Computed values

SiSe (space group P2221) by r²SCAN+rVV10 => magnetic moment 0.0 μB/atom
Ir$_2$SnO$_6$ (space group P4$_2$/mnm) by r²SCAN+rVV10 => formation energy -1.2 eV/atom
CoRuO$_5$B (space group C222$_1$) by r²SCAN+U => formation energy -1.6 eV/atom
W$_2$S$_5$ (space group P3m1) by r²SCAN+rVV10 => density 6.71 g/cm³, energy above competing phases 24 meV/atom, cohesive energy 5.36 eV/atom, states at Fermi level 0.05 per eV per atom
Ti$_{12}$Cs$_{23}$O$_{35}$ (space group Cm) by r²SCAN+U => formation energy -2.6 eV/atom
LaNiSb (space group F-43m) by the relaxation of a second structure type (r²SCAN) => theoretical functional's gap in the ZrBeSi-type form 0.00 eV
RuZrF$_8$ (space group P-1) by r²SCAN+rVV10 => formation energy -3.0 eV/atom
BiGaZr$_5$ (space group Pm) by PET-OMat, harmonic, on a structure that the potential relaxed and DFT didn't => lowest optical phonon at Γ (negative if imaginary) by a learned potential 15 cm⁻¹, highest phonon at Γ without the LO shift by a learned potential 272 cm⁻¹, lowest phonon among the waves that double the cell (negative if imaginary) by a learned potential 7 cm⁻¹, most imaginary phonon (negative, or 0 if there is none) by a learned potential 0 cm⁻¹, top of the phonon spectrum by a learned potential 289 cm⁻¹, mean phonon frequency by a learned potential 141 cm⁻¹
GaFeAg$_2$Te$_4$ (space group P-4m2) by r²SCAN+rVV10 => bulk modulus 50 GPa
rock salt GeSe (space group Fm-3m) by r²SCAN+rVV10 => magnetic moment 0.0 μB/atom
SnGaV$_2$ (space group P4/mmm) by r²SCAN => largest atomic moment 2.40 μB, magnetisation 0.00 T, size of the spin polarisation at Fermi level 0.00 %, lead of parallel spins over the best other order -222 meV per magnetic atom
Cu3Si2Bi3 (space group P21/c) by r²SCAN+rVV10 => density 8.59 g/cm³, energy above competing phases 95 meV/atom, cohesive energy 3.66 eV/atom, states at Fermi level 0.23 per eV per atom
Ta4Si (space group Cmcm) by r²SCAN => volume 17 Å³/atom
NbNi2Pd9 (space group P-3m1) by r²SCAN => volume 15 Å³/atom
ZnSiSb$_2$ (space group R3m) by r²SCAN+D4 => density 5.11 g/cm³, energy above competing phases 124 meV/atom, states at Fermi level 0.17 per eV per atom
Cr3TeSe2 (space group Cmcm), (100) surface by r²SCAN+rVV10 => surface energy 0.7 J/m2